Simulation summary

BaPbTi2O6 [I4mm]
functional: HSE06
calculated band gap: 3.2 eV

theta-Al2O3
functional: HSE06
calculated band gap: 6.6 eV
experiment: band gap = 7.4 eV (θ)